Calculated properties

## Co2Zn2SnGe [Amm2], 1 + 1 superlattice
MACE-MPA-0 (machine-learned potential) results
isotropic shear modulus μ (Hill approximation): 49.40 GPa
VRH Young's modulus: 129.1 GPa
highest zone-center phonon frequency of the computed cell: 260.4 cm^-1
Poisson's ratio (Voigt–Reuss–Hill average): 0.306
polycrystalline longitudinal elastic wave velocity v$_l$: 4.820 km s⁻¹
transverse acoustic velocity v$_T$ in polycrystalline form: 2.546 km s⁻¹

## Mg2Cd2CoCu3 [P4/mmm], 2 + 2 superlattice
r²SCAN results
remark: doubtful
isotropic shear modulus μ (Hill approximation): 41.93 GPa
VRH Young's modulus: 107.9 GPa
single-crystal elastic constant C11: 162.7 GPa
single-crystal elastic constant C12: 19.43 GPa
single-crystal elastic constant C13: 71.91 GPa
single-crystal elastic constant C33: 108.3 GPa